Calculated properties

* K2WCl6 (potassium hexachlorotungstate(IV)) [Fm-3m]: r2SCAN (remark: doubtful) density of states within about 0.4 eV of the Fermi level 0.779 states/eV per atom
* TaNbCo4 [F-43m], Mn_Co, 1/16 substitution: PBEsol density of states within about 0.4 eV of the Fermi level 1.419 states/eV per atom, spin polarisation near the Fermi level -5.21 %, net spin moment of the cell 4.84 μB, largest spin moment on one atom 1.376 μB